Compound, System, Method, Remark, "lg of the substrate-to-substrate uptake rate ratio, Co(0001) divided by SiO₂, T = 150 °C", "lg of the substrate-to-substrate uptake rate ratio, Co(0001) divided by SiO₂, T = 250 °C"
Co(0001) (clean) vs. a-SiO₂ (4.1 OH nm⁻²), "initial uptake of HfCl4 after the inhibitor aniline (100 Pa; a full layer wherever it stays), precursor gas at 10 Pa", transition-state theory on r2SCAN+rVV10 (no better than guessing on published processes), "this method missed its lab check on sticking probabilities; first steps on ideal surfaces, not a film's selectivity; one patch of a glass that a learned potential made; the slab has a lower form; this approach missed its lab check on selectivity; uptake on Co(0001) may be too high", 0.0, 0.0